Simulation summary

Task: estimate the HSE06 result for Ba3Mo2O9 [R-3m].
Answer: calculated smallest direct gap 3.458 eV, shear modulus (Hill average) 53.35 GPa, Young's modulus (Hill average) 135.1 GPa, elastic constant C11 203.4 GPa, elastic constant C12 64.66 GPa and elastic constant C13 48.43 GPa

Q: What does GW (G0W0 from HSE06) give for Li3YAs2 [P-3m1]?
A: The calculated smallest direct gap is 2.043 eV.